compound & symmetry & system & method & remark & result \\
\hline
orthorhombic NaLiTe & No. 62 & - & MACE-MPA-0 (machine-learned potential) & - & formation energy from the elements -1.02 eV/atom \\
MgZr4N5 & I4/m & neutral Zr vacancy, 30-atom cell, from the pure elements & MS0 & doubtful: it includes the strain energy of another functional's geometry & defect formation enthalpy ΔH$_f$ 3.42 eV \\